Relaxed structures from a DFT study of an O vacancy near the interface of Hf0.5Zr0.5O2/SiO2 on Si(001)

They can include metastable forms and reference structures, such as a clean host or a free molecule. Learned potentials proposed many of the starting structures, and made any amorphous part.

A periodic cell (H4Hf17O129Si122Zr16), relaxed in r2SCAN:
288
Lattice="10.8885 0 0 0 10.8885 0 1.0861 -0.355 38.0228" pbc="T T T"
O 2.87 2.706 0.132
O 8.35 8.136 0.204
Si 4.03 3.852 0.282
Si 9.545 9.235 0.283
Si 1.602 1.718 0.421
Si 1.909 7.103 0.387
Si 4.088 9.367 0.399
Si 7.24 6.983 0.487
Si 7.521 1.797 0.56
Si 9.199 3.576 0.599
Si 2.835 0.04 1.617
Si 5.683 2.786 1.648
Si 8.515 0.018 1.687
Si 2.988 5.474 1.662
Si 0.248 8.172 1.667
Si 5.641 8.192 1.716
Si 8.33 5.388 1.794
Si 0.112 2.759 1.853
Si 4.282 1.377 2.972
Si 9.781 6.782 3.044
Si 7.048 9.574 3.021
Si 1.565 4.163 3.06
Si 4.325 6.804 3.088
Si 1.551 9.564 3.056
Si 9.787 1.296 3.193
Si 6.935 4.111 3.152
Si 5.646 0.026 4.374
Si 2.935 2.744 4.369
Si 8.354 2.711 4.439
Si 2.931 8.19 4.396
Si 8.395 8.172 4.379
Si 0.256 -0.027 4.522
Si 0.226 5.479 4.459
Si 5.634 5.476 4.512
Si 1.613 1.393 5.802
Si 6.987 1.366 5.782
Si 4.255 4.087 5.798
Si 9.737 4.088 5.787
Si 1.578 6.848 5.791
Si 7.044 6.84 5.803
Si 4.302 9.547 5.768
Si 9.734 9.503 5.804
Si 8.364 0.003 7.124
Si 5.64 2.735 7.138
Si 2.917 5.473 7.143
Si 2.959 0.024 7.161
Si 0.218 2.736 7.152
Si 8.389 5.455 7.162
Si 0.209 8.163 7.169
Si 5.665 8.196 7.151
Si 4.318 1.386 8.53
Si 9.72 1.364 8.49
Si 1.566 4.124 8.507
Si 7.001 4.087 8.504
Si 4.297 6.813 8.504
Si 9.743 6.812 8.542
Si 1.574 9.535 8.504
Si 7.032 9.552 8.517
Si 11.061 -0.018 9.842
Si 2.959 2.789 9.85
Si 5.696 0.032 9.88
Si 8.35 2.713 9.863
Si 5.652 5.45 9.873
Si 11.098 5.451 9.898
Si 2.952 8.185 9.867
Si 8.372 8.182 9.891
Si 1.565 1.385 11.089
Si 9.685 4.089 11.211
Si 1.585 6.828 11.232
Si 6.993 6.82 11.238
Si 4.354 9.542 11.21
Si 7.03 1.366 11.301
Si 4.321 4.11 11.288
Si 9.71 9.541 11.283
Si 2.969 0.09 12.419
Si 11.063 2.66 12.451
Si 2.966 5.521 12.619
Si 8.34 5.464 12.595
Si 5.682 8.188 12.645
Si 11.112 8.18 12.599
Si 8.333 -0.032 12.712
Si 5.681 2.735 12.677
Si 1.533 4.046 13.728
Si 1.67 9.614 13.769
Si 4.283 1.316 13.949
Si 9.787 1.33 13.95
Si 9.735 6.819 13.952
Si 7.014 4.126 14.055
Si 4.255 6.926 14.063
Si 7.004 9.488 14.171
Si 2.629 2.523 15.085
Si 10.942 5.188 15.092
Si 0.561 0.191 15.189
Si 8.731 2.973 15.216
Si 3.281 8.779 15.243
Si 5.848 5.776 15.334
Si 5.098 10.406 15.261
Si 8.242 7.854 15.478
O 1.571 1.399 15.631
O 9.851 4.088 15.702
O 7.061 6.772 15.789
H 0.849 5.818 16.169
O 3.066 3.335 16.424
O 8.183 2.199 16.549
O 11.205 10.257 16.591
H 5.375 -0.048 16.661
O 5.097 5.432 16.741
O 2.494 8.657 16.71
O 8.914 8.119 16.962
Si 1.29 9.369 17.562
O 6.486 3.595 17.901
Si 7.859 2.746 18.039
Si 2.591 3.391 17.971
O 10.026 5.93 17.987
O 1.068 3.991 18.078
Si 5.307 4.675 18.144
Si 9.785 7.521 18.206
O 11.227 8.254 18.246
O 9.229 3.493 18.532
O 2.668 1.908 18.587
Si 10.506 4.518 18.648
O 3.825 4.218 18.656
O 1.975 10.267 18.721
O 7.428 1.55 19.011
O 5.925 5.606 19.317
Si 2.069 0.771 19.55
O 8.999 7.755 19.634
O 11.453 1.276 19.919
O 6.641 10.115 20.004
O 10.749 4.788 20.217
Si 7.518 0.581 20.287
O 9.115 0.278 20.45
Si 6.379 5.235 20.829
O 2.939 0.605 20.897
Si 10.377 1.045 21.077
O 7.834 4.596 21.089
Si 9.209 8.03 21.226
Hf 5.997 8.839 21.341
O 5.3 4.184 21.473
O 6.366 6.709 21.528
O 10.403 8.983 21.547
O 7.08 1.24 21.686
O 3.275 5.776 21.709
Zr 9.738 4.499 21.831
O 10.028 2.436 21.907
O 4.145 8.261 21.937
O 7.872 8.624 22.049
O 9.35 6.636 22.101
O 2.868 3.161 22.198
Si 3.907 4.381 22.237
O 1.551 7.689 22.196
O 11.012 0.3 22.374
Si 3.024 7.197 22.42
O 5.399 10.308 22.612
Hf 3.16 1.063 22.809
Zr 0.685 9.242 23.146
O 11.315 4.816 23.174
O 2.574 9.991 23.311
Zr 7.596 6.668 23.368
Hf 6.587 0.878 23.579
O 4.904 1.97 23.616
O 1.6 1.832 23.766
O 3.852 4.607 23.898
O 6.469 5.04 23.856
Hf 10.438 1.566 23.983
O 8.418 1.993 24.038
O 8.869 4.896 23.962
O 3.346 7.211 24.094
O 5.881 7.639 24.093
Hf 1.856 3.841 24.214
Zr 4.435 9.22 24.169
O 11.484 7.848 24.723
Zr 10.442 6.04 24.783
O 8.738 7.486 24.836
O 10.63 10.653 24.796
O 6.253 10.171 24.928
Hf 5.041 5.95 25.032
O 3.718 0.344 25.11
Zr 7.524 3.639 25.066
O 10.997 3.095 25.301
O 1.404 5.487 25.51
O 6.585 1.699 25.587
Zr 4.544 2.231 25.788
O 2.702 3.033 25.958
O 5.595 4.049 25.975
Hf 2.157 7.328 26.071
O 3.714 8.775 26.088
O 6.715 6.288 26.359
O 3.776 6.053 26.575
O 8.625 9.769 26.585
O 9.79 6.005 26.661
Zr 6.821 -0.239 26.817
Hf 8.305 7.603 26.838
Hf 10.529 10.455 26.844
O 1.462 0.8 26.926
O 1.27 9.135 26.93
O 8.003 3.76 26.972
Zr 3.026 10.484 26.968
O 9.937 1.486 27.117
Hf 0.927 2.739 27.209
O 4.717 0.891 27.407
O 6.524 8.796 27.622
Zr 6.495 4.936 27.942
O 1.884 6.875 28.108
O 9.958 7.938 28.099
O 7.29 1.148 28.246
O 10.395 3.936 28.267
O 2.244 3.762 28.405
Hf 8.882 2.519 28.467
O 4.9 3.653 28.483
Zr 3.349 5.476 28.576
O 8.023 6.188 28.605
Hf 9.954 5.875 28.819
O 5.213 6.401 28.927
O 10.605 10.35 28.937
O 2.776 9.704 28.951
Zr 11.71 8.528 29.053
Zr 5.609 1.891 29.271
O 0.901 1.88 29.444
O 7.289 3.478 29.476
Hf 5.788 8.324 29.465
O 5.421 10.465 29.708
O 3.731 1.502 29.973
O 11.061 6.944 30.197
Hf 2.347 2.958 30.3
O 9.244 1.884 30.36
O 2.901 5.089 30.472
O 7.398 8.186 30.458
Hf 3.625 10.354 30.589
Zr 10.88 0.499 30.677
O 9.532 4.679 30.802
O 4.433 8.465 30.972
O 0.908 9.376 30.973
O 5.824 2.537 31.33
Zr 7.902 3.266 31.494
O 1.965 0.88 31.696
O 1.035 3.689 31.742
Si 10.559 4.512 32.028
Si 7.711 8.434 32.022
O 3.481 3.375 32.197
O 7.064 4.974 32.171
Hf 11.164 7.875 32.214
O 2.413 7.203 32.315
O 9.178 7.907 32.322
O 7.448 9.99 32.348
O 9.873 0.129 32.403
Si 4.828 2.609 32.617
Zr 2.488 5.181 32.602
O 7.778 1.724 32.731
O 11.191 5.831 32.694
O 3.233 9.844 32.742
O 6.511 7.632 32.863
Si 8.383 0.261 33.012
O 4.282 1.12 32.996
Hf 4.057 7.957 33.05
Si 2.77 0.473 33.071
O 9.751 3.596 33.141
O 4.761 5.97 33.157
Si 6.416 5.984 33.222
O 5.448 3.326 33.946
O 11.32 8.698 34.005
O 1.966 0.731 34.414
O 2.26 5.373 34.546
O 8.2 0.048 34.629
O 7.326 5.893 34.578
Si 9.998 3.39 34.792
O 3.338 7.739 34.896
O 11.517 2.824 35.124
O 8.789 2.48 35.317
O 3.474 2.563 35.409
O 9.714 4.849 35.402
O 9.532 7.369 35.375
Si 11.065 8.004 35.446
Si 1.967 1.92 35.524
Si 5.104 2.81 35.468
Si 2.187 6.708 35.494
Si 7.792 1.234 35.646
O 6.184 1.582 35.637
Si 8.617 6.05 35.565
O 5.423 3.833 36.701
O 11.085 9.063 36.732
O 1.878 1.249 36.996
O 7.942 6.013 37.044
O 2.463 6.131 37.004
O 8.163 0.781 37.143
H 5.801 9.593 37.204
H 10.787 3.631 37.295
O 4.09 7.873 37.95

A periodic cell (H4Hf17O129Si122Zr16, charge +1, net moment 1 μB), relaxed in r2SCAN:
288
Lattice="10.8885 0 0 0 10.8885 0 1.0861 -0.355 38.0228" pbc="T T T"
O 2.868 2.715 0.159
O 8.354 8.14 0.225
Si 4.031 3.857 0.27
Si 9.552 9.235 0.267
Si 1.6 1.72 0.412
Si 1.911 7.105 0.37
Si 4.095 9.371 0.386
Si 7.525 1.798 0.544
Si 7.243 6.984 0.476
Si 9.204 3.58 0.586
Si 2.84 0.042 1.614
Si 5.687 2.787 1.647
Si 8.518 0.021 1.685
Si 2.989 5.478 1.662
Si 0.253 8.174 1.669
Si 5.644 8.196 1.713
Si 8.335 5.387 1.792
Si 0.11 2.762 1.854
Si 4.286 1.379 2.963
Si 9.784 6.784 3.035
Si 1.554 9.568 3.049
Si 7.052 9.575 3.013
Si 6.938 4.113 3.147
Si 1.567 4.165 3.051
Si 4.327 6.809 3.08
Si 9.787 1.298 3.188
Si 5.649 0.028 4.374
Si 2.938 2.744 4.37
Si 8.355 2.714 4.443
Si 2.933 8.193 4.4
Si 8.398 8.173 4.38
Si 0.257 -0.026 4.522
Si 0.228 5.478 4.46
Si 5.634 5.477 4.51
Si 1.614 1.393 5.798
Si 6.989 1.365 5.779
Si 4.259 4.088 5.793
Si 9.74 4.089 5.785
Si 1.581 6.847 5.787
Si 7.045 6.84 5.798
Si 4.306 9.549 5.763
Si 9.738 9.503 5.801
Si 8.366 0.002 7.128
Si 5.642 2.735 7.142
Si 2.92 5.472 7.147
Si 2.961 0.024 7.164
Si 0.22 2.736 7.157
Si 8.39 5.455 7.166
Si 0.211 8.162 7.172
Si 5.668 8.196 7.154
Si 4.319 1.386 8.529
Si 9.722 1.363 8.489
Si 1.568 4.123 8.508
Si 7.003 4.086 8.503
Si 4.3 6.813 8.502
Si 9.744 6.812 8.54
Si 1.577 9.534 8.502
Si 7.033 9.55 8.517
Si 11.063 -0.02 9.848
Si 5.697 0.031 9.886
Si 8.351 2.711 9.871
Si 2.96 2.787 9.857
Si 5.654 5.449 9.88
Si 11.099 5.45 9.902
Si 2.953 8.185 9.872
Si 8.373 8.179 9.898
Si 1.567 1.381 11.09
Si 9.687 4.089 11.212
Si 1.587 6.827 11.232
Si 6.994 6.818 11.241
Si 4.357 9.538 11.21
Si 7.03 1.363 11.304
Si 4.323 4.108 11.291
Si 9.711 9.54 11.284
Si 2.97 0.087 12.431
Si 11.065 2.658 12.461
Si 2.967 5.52 12.625
Si 8.341 5.461 12.608
Si 11.112 8.176 12.605
Si 8.332 -0.036 12.719
Si 5.682 2.733 12.686
Si 5.684 8.186 12.655
Si 1.532 4.048 13.73
Si 1.672 9.607 13.77
Si 4.284 1.313 13.956
Si 9.787 1.325 13.95
Si 9.737 6.817 13.956
Si 7.014 4.122 14.062
Si 4.252 6.927 14.065
Si 7.004 9.486 14.177
Si 2.627 2.526 15.096
Si 10.946 5.188 15.106
Si 0.56 0.184 15.199
Si 8.732 2.965 15.231
Si 5.844 5.773 15.348
Si 3.279 8.778 15.258
Si 5.1 10.408 15.274
Si 8.246 7.851 15.491
O 1.567 1.397 15.62
O 9.853 4.083 15.693
O 7.062 6.77 15.777
H 0.857 5.818 16.177
O 3.058 3.339 16.427
O 8.185 2.188 16.554
O 11.208 10.248 16.592
H 5.384 -0.046 16.671
O 5.088 5.441 16.746
O 2.49 8.651 16.713
O 8.917 8.116 16.965
Si 1.289 9.364 17.577
O 6.486 3.6 17.868
Si 7.852 2.746 18.046
Si 2.586 3.389 17.982
O 10.025 5.925 17.977
O 1.063 3.991 18.075
Si 5.307 4.673 18.151
Si 9.783 7.513 18.218
O 11.226 8.247 18.248
O 9.225 3.493 18.522
O 2.663 1.902 18.58
O 3.825 4.214 18.655
Si 10.502 4.518 18.657
O 1.979 10.267 18.721
O 7.406 1.559 19.015
O 5.933 5.599 19.315
Si 2.07 0.77 19.559
O 8.993 7.749 19.634
O 11.453 1.273 19.918
O 6.636 10.114 20
O 10.746 4.793 20.218
Si 7.513 0.579 20.289
O 9.112 0.285 20.429
Si 6.382 5.235 20.835
O 2.943 0.605 20.898
Si 10.371 1.045 21.075
O 7.836 4.592 21.083
Si 9.207 8.031 21.229
Hf 5.994 8.842 21.347
O 5.3 4.185 21.472
O 6.37 6.712 21.524
O 10.408 8.981 21.531
O 7.083 1.235 21.689
O 3.274 5.774 21.707
Zr 9.735 4.498 21.841
O 10.025 2.438 21.899
O 4.143 8.26 21.93
O 7.873 8.63 22.05
O 9.346 6.637 22.101
O 2.87 3.159 22.197
Si 3.908 4.381 22.239
O 1.55 7.688 22.191
O 10.998 0.297 22.372
Si 3.022 7.196 22.417
O 5.392 10.313 22.613
Hf 3.163 1.063 22.816
Zr 0.683 9.24 23.141
O 11.315 4.817 23.172
O 2.569 9.99 23.307
Zr 7.595 6.674 23.373
Hf 6.587 0.878 23.585
O 4.906 1.974 23.619
O 1.596 1.831 23.761
O 3.851 4.608 23.898
O 6.469 5.044 23.854
Hf 10.435 1.565 23.983
O 8.416 1.996 24.036
O 8.869 4.897 23.959
O 3.345 7.212 24.091
O 5.879 7.643 24.089
Hf 1.855 3.841 24.213
Zr 4.43 9.221 24.169
O 11.483 7.847 24.718
Zr 10.441 6.039 24.785
O 8.739 7.488 24.837
O 10.629 10.652 24.796
O 6.249 10.172 24.929
Hf 5.039 5.952 25.03
O 3.714 0.347 25.103
Zr 7.523 3.641 25.066
O 10.995 3.096 25.299
O 1.403 5.487 25.509
O 6.585 1.7 25.589
Zr 4.544 2.235 25.789
O 2.7 3.033 25.956
O 5.593 4.051 25.973
Hf 2.154 7.329 26.068
O 3.711 8.777 26.086
O 6.714 6.289 26.357
O 3.775 6.056 26.574
O 8.622 9.769 26.585
O 9.789 6.003 26.662
Zr 6.817 -0.24 26.818
Hf 8.302 7.604 26.839
Hf 10.525 10.456 26.841
O 1.458 0.802 26.927
O 1.266 9.135 26.926
O 8 3.76 26.973
Zr 3.022 10.487 26.964
O 9.934 1.487 27.114
Hf 0.923 2.741 27.204
O 4.713 0.891 27.405
O 6.523 8.793 27.623
Zr 6.493 4.937 27.94
O 1.879 6.873 28.106
O 9.956 7.938 28.099
O 7.287 1.147 28.247
O 10.393 3.935 28.269
O 2.241 3.761 28.405
Hf 8.878 2.519 28.463
O 4.898 3.651 28.48
Zr 3.345 5.476 28.571
O 8.021 6.187 28.606
Hf 9.952 5.875 28.815
O 5.209 6.399 28.927
O 2.774 9.701 28.945
O 10.602 10.349 28.936
Zr 11.709 8.529 29.047
Zr 5.606 1.89 29.266
O 0.898 1.879 29.448
O 7.285 3.477 29.476
Hf 5.786 8.321 29.462
O 5.414 10.459 29.704
O 3.729 1.5 29.976
O 11.057 6.946 30.199
Hf 2.346 2.957 30.297
O 9.238 1.883 30.361
O 2.899 5.092 30.472
O 7.396 8.187 30.458
Hf 3.618 10.35 30.583
Zr 10.877 0.498 30.674
O 9.53 4.677 30.807
O 4.429 8.462 30.973
O 0.914 9.378 30.97
O 5.826 2.531 31.33
Zr 7.902 3.263 31.487
O 1.966 0.881 31.7
O 1.037 3.691 31.743
Si 10.56 4.513 32.028
Si 7.709 8.437 32.019
O 3.482 3.377 32.195
O 7.066 4.972 32.173
Hf 11.161 7.875 32.2
O 2.41 7.206 32.318
O 9.175 7.91 32.325
O 7.445 9.993 32.349
O 9.873 0.128 32.404
Si 4.828 2.609 32.612
Zr 2.488 5.183 32.59
O 7.781 1.73 32.744
O 11.19 5.832 32.697
O 3.238 9.846 32.745
O 6.51 7.634 32.863
Si 8.384 0.262 33.008
O 4.281 1.127 33.013
Hf 4.059 7.959 33.039
Si 2.772 0.474 33.07
O 9.757 3.595 33.147
O 4.76 5.971 33.155
Si 6.414 5.986 33.216
O 5.447 3.33 33.944
O 11.318 8.701 33.999
O 1.968 0.731 34.417
O 2.265 5.364 34.546
O 8.202 0.045 34.629
O 7.322 5.896 34.578
Si 10.001 3.391 34.789
O 3.344 7.738 34.9
O 11.519 2.829 35.136
O 8.8 2.477 35.334
O 3.477 2.563 35.427
O 9.713 4.848 35.41
O 9.534 7.37 35.386
Si 11.07 7.998 35.428
Si 1.968 1.923 35.517
Si 5.106 2.811 35.457
Si 2.192 6.703 35.476
Si 7.795 1.234 35.636
O 6.188 1.589 35.645
Si 8.617 6.049 35.554
O 5.421 3.834 36.7
O 11.094 9.057 36.728
O 1.877 1.252 36.997
O 7.944 6.015 37.042
O 2.458 6.134 37.001
O 8.156 0.775 37.142
H 5.807 9.597 37.193
H 10.807 3.653 37.295
O 4.095 7.875 37.955

A periodic cell (H4Hf17O129Si122Zr16, charge +2), relaxed in r2SCAN:
288
Lattice="10.8885 0 0 0 10.8885 0 1.0861 -0.355 38.0228" pbc="T T T"
O 2.929 2.623 0.137
Si 2.235 7.008 0.184
O 8.484 8.147 0.168
Si 4.122 3.736 0.289
Si 9.655 9.25 0.414
Si 4.285 9.385 0.417
Si 1.688 1.614 0.476
Si 7.381 6.983 0.53
Si 7.632 1.729 0.601
Si 9.311 3.496 0.639
Si 0.454 8.041 1.503
Si 3.139 5.414 1.64
Si 2.965 10.865 1.647
Si 5.788 2.713 1.659
Si 8.614 -0.009 1.79
Si 8.456 5.343 1.79
Si 5.776 8.167 1.752
Si 0.223 2.699 1.896
Si 4.396 1.323 2.999
Si 9.942 6.737 2.989
Si 1.678 9.448 3.008
Si 1.688 4.127 3.054
Si 7.047 4.063 3.144
Si 4.455 6.747 3.088
Si 7.163 9.524 3.086
Si 9.912 1.257 3.256
Si 5.751 -0.018 4.41
Si 3.05 2.704 4.372
Si 0.348 5.439 4.449
Si 3.049 8.121 4.394
Si 8.548 8.113 4.372
Si 8.458 2.675 4.459
Si 5.755 5.42 4.514
Si 0.386 10.763 4.503
Si 1.726 1.328 5.783
Si 7.094 1.329 5.801
Si 4.366 4.043 5.802
Si 9.848 4.056 5.785
Si 1.69 6.799 5.795
Si 7.172 6.789 5.792
Si 9.854 9.449 5.812
Si 4.402 9.493 5.775
Si 8.476 -0.043 7.122
Si 0.325 2.681 7.132
Si 5.742 2.694 7.148
Si 3.025 5.427 7.145
Si 5.781 8.145 7.141
Si 3.064 -0.023 7.163
Si 8.499 5.411 7.167
Si 0.321 8.113 7.176
Si 4.415 1.345 8.531
Si 9.823 1.325 8.486
Si 7.101 4.05 8.505
Si 1.665 4.074 8.497
Si 4.403 6.773 8.5
Si 9.844 6.772 8.545
Si 1.674 9.496 8.506
Si 7.133 9.511 8.511
Si 11.158 -0.056 9.841
Si 3.052 2.747 9.848
Si 5.793 -0.008 9.872
Si 8.445 2.673 9.857
Si 0.306 5.404 9.888
Si 5.749 5.411 9.872
Si 3.052 8.147 9.861
Si 8.468 8.145 9.888
Si 1.653 1.35 11.088
Si 9.771 4.057 11.202
Si 1.676 6.791 11.22
Si 7.081 6.79 11.232
Si 4.443 9.513 11.202
Si 7.119 1.331 11.294
Si 4.41 4.074 11.283
Si 9.8 9.508 11.28
Si 3.058 0.059 12.418
Si 11.141 2.627 12.439
Si 8.428 5.437 12.586
Si 3.051 5.487 12.61
Si 11.2 8.141 12.589
Si 5.761 8.159 12.632
Si 8.415 -0.065 12.705
Si 5.768 2.7 12.67
Si 1.602 4.021 13.712
Si 1.748 9.584 13.758
Si 9.858 1.309 13.941
Si 9.811 6.795 13.949
Si 4.364 1.293 13.952
Si 7.091 4.106 14.04
Si 4.325 6.909 14.048
Si 7.071 9.464 14.156
Si 2.691 2.498 15.068
Si 11.018 5.162 15.086
Si 0.629 0.166 15.166
Si 8.804 2.959 15.203
Si 3.35 8.757 15.245
Si 5.915 5.759 15.31
Si 5.171 10.379 15.262
Si 8.299 7.836 15.458
O 1.647 1.364 15.623
O 9.93 4.061 15.71
O 7.132 6.742 15.786
H 0.927 5.787 16.166
O 3.089 3.338 16.406
O 8.23 2.198 16.537
O 11.254 10.23 16.567
H 5.46 -0.084 16.662
O 5.133 5.427 16.709
O 2.555 8.642 16.716
O 8.954 8.133 16.948
Si 1.333 9.349 17.541
Si 2.607 3.396 17.944
O 6.504 3.592 17.887
Si 7.878 2.75 18.01
O 10.042 5.934 17.964
O 1.083 3.993 18.085
Si 5.319 4.668 18.108
Si 9.82 7.526 18.181
O 11.268 8.243 18.245
O 9.232 3.504 18.545
O 2.674 1.914 18.565
O 3.839 4.221 18.636
Si 10.516 4.524 18.619
O 1.986 10.261 18.716
O 7.447 1.554 18.986
O 5.92 5.599 19.299
Si 2.048 0.782 19.504
O 9.032 7.756 19.622
O 11.422 1.291 19.86
O 6.619 10.141 19.991
O 10.732 4.812 20.202
Si 7.496 0.605 20.269
O 9.085 0.296 20.492
Si 6.304 5.242 20.822
O 2.892 0.641 20.88
Si 10.371 1.077 21.039
O 7.768 4.651 21.16
Si 9.176 8.047 21.208
Hf 5.938 8.848 21.283
O 5.222 4.195 21.47
O 6.249 6.716 21.525
O 10.312 9.053 21.591
O 7.023 1.285 21.655
O 3.21 5.813 21.723
Zr 9.703 4.54 21.786
O 9.998 2.466 21.883
O 4.083 8.305 21.966
O 7.801 8.595 21.997
O 9.334 6.667 22.111
O 2.76 3.212 22.19
Si 3.829 4.407 22.226
O 1.483 7.733 22.199
O 11.07 0.375 22.337
Si 2.954 7.237 22.421
O 5.416 10.29 22.596
Hf 3.036 1.118 22.773
Zr 11.52 9.301 23.134
O 11.244 4.873 23.179
Zr 7.523 6.669 23.305
O 2.533 10.035 23.31
Hf 6.519 0.923 23.528
O 4.81 1.975 23.563
O 1.531 1.91 23.813
Hf 10.372 1.639 23.923
O 3.788 4.612 23.903
O 6.393 5.059 23.87
O 8.347 2.046 24.02
O 8.797 4.937 23.969
O 3.268 7.238 24.102
O 5.817 7.656 24.091
Zr 4.386 9.246 24.13
Hf 1.778 3.909 24.225
O 11.407 7.913 24.726
O 10.539 -0.162 24.754
Zr 10.36 6.103 24.75
O 8.646 7.528 24.794
O 6.145 10.232 24.94
Hf 4.964 5.993 25.016
O 3.61 0.422 25.117
Zr 7.47 3.683 25.064
O 10.887 3.158 25.299
O 1.306 5.552 25.527
O 6.499 1.762 25.554
Zr 4.447 2.3 25.71
O 2.612 3.108 25.99
O 5.526 4.106 25.997
Hf 2.068 7.402 26.061
O 3.622 8.843 26.074
O 6.614 6.372 26.364
O 8.551 9.844 26.542
O 3.693 6.112 26.583
O 9.681 6.077 26.652
Zr 6.754 -0.15 26.788
Hf 8.216 7.678 26.771
Hf 10.45 10.554 26.792
O 1.355 0.879 26.892
O 1.172 9.207 26.929
Zr 2.936 10.567 26.92
O 7.909 3.834 27.001
O 9.822 1.57 27.138
Hf 0.804 2.809 27.187
O 4.618 1 27.384
O 6.503 8.867 27.626
Zr 6.392 5.008 27.909
O 1.777 6.944 28.126
O 9.861 7.992 28.104
O 7.179 1.248 28.231
O 10.268 4.029 28.337
O 2.092 3.861 28.421
Hf 8.774 2.601 28.498
O 4.768 3.773 28.484
Zr 3.257 5.54 28.536
O 7.89 6.29 28.616
Hf 9.815 5.966 28.776
O 5.112 6.485 28.936
O 10.49 10.397 28.897
Zr 11.594 8.595 29.038
O 2.649 9.793 28.957
Zr 5.489 2.001 29.195
O 11.632 1.919 29.372
Hf 5.812 8.34 29.437
O 7.143 3.544 29.509
O 5.372 10.515 29.642
O 3.587 1.561 29.906
Hf 2.167 2.973 30.248
O 10.893 6.978 30.261
O 9.103 1.947 30.396
O 2.846 5.158 30.489
Hf 3.603 10.472 30.488
Zr 10.679 0.543 30.626
O 7.306 8.183 30.619
O 4.413 8.538 30.915
O 9.206 4.733 31.036
O 11.576 9.391 30.977
O 5.637 2.544 31.294
Zr 7.65 3.295 31.553
O 11.68 3.785 31.592
O 1.679 1.009 31.686
Si 10.339 4.522 32.14
O 3.275 3.378 32.178
Hf 10.97 7.893 32.172
Si 7.515 8.367 32.202
O 9.632 -0.024 32.277
O 2.283 7.258 32.29
Zr 2.204 5.207 32.413
O 6.696 4.861 32.48
O 9.023 7.939 32.546
Si 4.624 2.593 32.575
O 2.941 9.884 32.583
O 7.182 9.899 32.619
O 7.64 1.685 32.732
O 4.072 1.065 32.802
O 11.048 5.844 32.79
Hf 3.881 8.2 32.847
Si 8.229 0.218 33.027
Si 2.53 0.526 32.984
O 6.3 7.454 32.975
O 9.769 3.559 33.329
Si 6.562 5.923 33.675
O 5.321 3.129 33.926
O 11.429 8.781 34.047
O 2.979 5.32 34.201
O 1.891 0.635 34.428
O 7.98 5.924 34.42
O 8.37 0.085 34.657
O 5.416 5.792 34.808
O 3.805 7.767 34.753
Si 10.103 3.362 34.949
O 11.606 2.745 35.205
Si 3.875 6.21 35.217
Si 10.79 8.569 35.448
O 3.511 2.356 35.459
O 8.827 2.539 35.476
Si 5.131 2.651 35.478
O 9.75 7.411 35.521
O 6.274 1.48 35.625
Si 2.001 1.772 35.604
O 10.049 4.846 35.596
Si 7.889 1.219 35.716
Si 8.934 6.013 35.692
O 5.478 3.688 36.685
O 3.25 5.963 36.691
O 11.149 9.297 36.798
O 1.928 1.079 37.056
O 8.085 6.027 37.051
O 8.281 0.692 37.177
H 10.94 3.49 37.338
H 6.039 9.651 37.263
O 4.336 7.883 37.867
